Task: estimate the HSE06+D3(BJ) result for S_O near the a-HfO2/monolayer MoS2 interface (within a-HfO2, 1.4 Å beyond interface 2, first shell of 3 Hf) (remark: one site in one model; the glass itself may hold the carrier; includes a wider rearrangement of the stack; not converged with the cell's size; an unsure charge correction; its depth differs with its charge; this method missed its lab check).
Answer: transition level above valence band of monolayer MoS2 (+6/+4) 0.17 eV, transition level below conduction band of monolayer MoS2 (+6/+4) 1.95 eV, transition level above valence band of amorphous HfO2 (+6/+4) 1.07 eV and transition level below conduction band of amorphous HfO2 (+6/+4) 4.48 eV

Q: What does HISS give for a non-bridging O bonded to one Si near the a-SiO2/1L MoS2 interface (distance from interface 2 into the amorphous SiO2: 0.7 Å) (remark: one site in one model; includes a wider rearrangement of the stack; the defect moves or rebonds away from this site; the same calculation in HSE06 missed its lab check)?
A: The transition level above valence band of monolayer MoS2 (+1/-1) is 0.89 eV.